DFT results

MACE-MPA-0 (machine-learned potential) run on HfSn3O8 (P2, no. 3) finished: energy of mixing from SnO2 and HfO2 in the Pbcn structure = 19.41 meV/atom
r²SCAN+D3(BJ)-ATM run on Hf3SnO8 (P2, no. 3) (remark: doubtful: it includes the strain energy of another functional's geometry) finished: energy of mixing from SnO2 and HfO2 in the Pbcn structure = 9.636 meV/atom